bare amorphous InGaZnO4 substrate, surface Zn atom (bonded to 3 O, and to O of the adsorbate; 1.8 Å below the adsorbate-free surface's top heavy atom) beside intact adsorbed dicobalt hexacarbonyl tert-butylacetylene, at a coverage of 0.86/nm² / r2SCAN ΔSCF on r2SCAN+rVV10 geometries (remark: its lab check passed, but had no case like this; one small patch, and a learned potential made the glass; its calibration, in a metal, may not carry over) / core-level Zn 2p3/2 binding energy (from the vacuum level of the adsorbate-free surface, calibrated to one measured line) 1027.76 eV